First-principles data

Compound & Space group & Method & Remark & Mixing enthalpy with respect to Fm$\bar{3}$m CaO and Fm$\bar{3}$m CaTe [meV atom⁻¹] \\
\hline
Ca4Te3O & Pm-3m & PET-MAD-S 1.6 (machine-learned potential) & doubtful: the cell and its end members may not have kept one structure & 426.7 \\